First-principles data

r²SCAN+U predicts that Zn2Fe3CrO8 (R-3m) has a first-neighbor distance r(Zn–O) of 1.96 angstrom, a first-neighbor distance r(Cr–O) of 2.00 angstrom and a first-neighbor distance r(Fe–O) of 2.02 angstrom.
r2SCAN meta-GGA predicts that Au3ScO6 (P-1) has a first-neighbor distance r(Au–O) of 1.97 angstrom and a first-neighbor distance r(Sc–O) of 2.08 angstrom.
r2SCAN meta-GGA gives Ba2Sc2O5 (Ima2) a first-neighbor distance r(Sc–O) of 1.97 angstrom and a first-neighbor distance r(Ba–O) of 2.68 angstrom.
r2SCAN meta-GGA predicts that CsAlMo2O8 (P-3m1) has a first-neighbor distance r(Mo–O) of 1.72 angstrom, a first-neighbor distance r(Al–O) of 1.89 angstrom and a first-neighbor distance r(Cs–O) of 3.29 angstrom.
r2SCAN meta-GGA predicts that cotunnite HfO2 (Pnma) has a first-neighbor distance r(Hf–O) of 2.13 angstrom.
r2SCAN meta-GGA gives AgTeO4 (P21/c) a first-neighbor distance r(Te–O) of 1.90 angstrom and a first-neighbor distance r(Ag–O) of 2.12 angstrom.
r2SCAN meta-GGA predicts that Cu3TaTe2S2 (Cmm2) has a first-neighbor distance r(Ta–S) of 2.30 angstrom, a first-neighbor distance r(Cu–S) of 2.35 angstrom and a first-neighbor distance r(Cu–Te) of 2.59 angstrom.
r2SCAN meta-GGA gives ScInF6 (R-3) a first-neighbor distance r(Sc–F) of 2.02 angstrom and a first-neighbor distance r(In–F) of 2.07 angstrom.
r²SCAN+U+rVV10 predicts that O1-CoO2 has a first-neighbor distance r(Co–O) of 1.87 angstrom.
r2SCAN meta-GGA predicts that ZnBeGe2N4 (I-4) has a first-neighbor distance r(Be–N) of 1.80 angstrom, a first-neighbor distance r(Ge–N) of 1.86 angstrom and a first-neighbor distance r(Zn–N) of 2.00 angstrom.
r²SCAN+rVV10 predicts that Ge2TeS2 (Cc) has a first-neighbor distance r(Ge–S) of 2.21 angstrom and a first-neighbor distance r(Ge–Te) of 2.57 angstrom.
r2SCAN meta-GGA gives Hf3SiO8 (I-42m) a first-neighbor distance r(Si–O) of 1.66 angstrom and a first-neighbor distance r(Hf–O) of 2.02 angstrom.
r2SCAN meta-GGA gives Ba2LaSbO6 (C2/m) a first-neighbor distance r(Sb–O) of 2.00 angstrom, a first-neighbor distance r(La–O) of 2.36 angstrom and a first-neighbor distance r(Ba–O) of 2.75 angstrom.
r²SCAN+rVV10 gives Cu2MgSiTe3S (Cm) a first-neighbor distance r(Si–S) of 2.18 angstrom, a first-neighbor distance r(Cu–S) of 2.28 angstrom, a first-neighbor distance r(Mg–S) of 2.48 angstrom and a first-neighbor distance r(Si–Te) of 2.52 angstrom.
r2SCAN meta-GGA gives ZrNi2P2 (I4/mmm) a first-neighbor distance r(Ni–P) of 2.23 angstrom and a first-neighbor distance r(Zr–P) of 2.84 angstrom.
r²SCAN+U gives Ca2TiTaO6 (P21/m) a first-neighbor distance r(Ta–O) of 1.97 angstrom, a first-neighbor distance r(Ti–O) of 1.99 angstrom and a first-neighbor distance r(Ca–O) of 2.34 angstrom.
r2SCAN meta-GGA predicts that Ba2PtO3 (Immm) has a first-neighbor distance r(Pt–O) of 2.04 angstrom and a first-neighbor distance r(Ba–O) of 2.65 angstrom.
r²SCAN+rVV10 predicts that CaCl2·2H2O (Pbcn) has a first-neighbor distance r(O–H) of 0.97 angstrom, a first-neighbor distance r(H–Cl) of 2.21 angstrom and a first-neighbor distance r(Ca–O) of 2.30 angstrom.
r2SCAN meta-GGA predicts that SrIn2O4 (Fd-3m) has a first-neighbor distance r(In–O) of 2.21 angstrom and a first-neighbor distance r(Sr–O) of 2.35 angstrom.
r2SCAN meta-GGA gives In3TaO7 (P-1) a first-neighbor distance r(Ta–O) of 1.93 angstrom and a first-neighbor distance r(In–O) of 2.05 angstrom.
r2SCAN meta-GGA gives BaSr2SnO5 (Immm) a first-neighbor distance r(Sn–O) of 2.02 angstrom, a first-neighbor distance r(Sr–O) of 2.44 angstrom and a first-neighbor distance r(Ba–O) of 2.99 angstrom.
r2SCAN meta-GGA predicts that trippkeite CuAs2O4 has a first-neighbor distance r(As–O) of 1.77 angstrom and a first-neighbor distance r(Cu–O) of 1.93 angstrom.
r²SCAN+U gives Na4FeO3 (Cc) a first-neighbor distance r(Fe–O) of 1.88 angstrom and a first-neighbor distance r(Na–O) of 2.20 angstrom.
r²SCAN+U predicts that Nd2Co(SO4)2(TeO3)2 (P-1) has a first-neighbor distance r(S–O) of 1.47 angstrom, a first-neighbor distance r(Te–O) of 1.88 angstrom, a first-neighbor distance r(Co–O) of 2.07 angstrom and a first-neighbor distance r(Nd–O) of 2.38 angstrom.